- Ag1 Mg1 Pd1 Zr1 (F-43m): HISS+SOC calculated band gap 0.00 eV
- ordered Ba0.5Ca0.5Si2 (C2221): HISS VRH shear modulus G 37.25 GPa, Young's modulus (Voigt–Reuss–Hill average) 93.98 GPa, maximum phonon frequency at Γ (simulation cell) 444.8 cm-1, energy of mixing ΔE_mix (reference states: BaSi2 and CaSi2, both in space group P4332) 7.102 meV atom⁻¹, isotropic Poisson ratio (VRH) 0.261, isotropic aggregate VP 5.776 km/s
- CrB-type tantalum monoboride, +0.8% biaxial strain in the (001) plane: HSEsol calculated band gap 0.00 eV; vs observed: unstrained TaB (Cmcm): band gap = 0 eV (a metal, no gap)
- Ga2Al3As5 (C2): r2SCAN meta-GGA mean atomic volume 22.8 Å3/atom